First-principles data

Within HSEsol, Cu₃InGa₂Te₆ in Cm is found to have a calculated VBM–CBM gap of 0.00 eV. Within BEEF-vdW, K₂ZnGeO₄ in I4̄ is found to have a calculated VBM–CBM gap of 2.97 eV. alpha-Bi₂SeO₅ (ε_biax = -1.6% in the (100) plane) was studied in HSE06+D3(BJ), where its calculated VBM–CBM gap equals 4.08 eV. TaPd2P2 in P-3m1 was studied in HISS, where its calculated VBM–CBM gap equals 0.00 eV. Experiment gives Y2C (R-3m) a band gap of 0 eV (metallic, no gap). Within GGA-PBEsol, yttrium hypocarbide in P3̄m1 is found to have a calculated VBM–CBM gap of 0.00 eV. BaCdPH in P63mc was studied in r²SCAN, where its calculated VBM–CBM gap equals 1.34 eV. BeCd₂HgTe₄ in I4̄2m was studied in HSE, where its calculated VBM–CBM gap equals 1.50 eV. Within GGA-PBEsol, GaAlO2 in R-3m (+1.2% uniaxial strain along [1-100]) is found to have a calculated VBM–CBM gap of 0.00 eV. In experiments on unstrained LiNbO3 (R3c), the optical gap is 3.9 eV (single crystal). ferroelectric LiNbO3 in R3c (+1% biaxial strain in the (0001) plane) was studied in optB88-vdW, where its calculated VBM–CBM gap equals 3.60 eV. GeSi3 in P3m1 was studied in HSE, where its calculated VBM–CBM gap equals 0.96 eV. Au₆AgPd in Cmmm (at the lattice parameters of Au₆LiAg) was studied in HSE, where its calculated VBM–CBM gap equals 0.00 eV. Within r²SCAN, BaPtCuGe2 in I-4m2 is found to have a calculated VBM–CBM gap of 0.00 eV.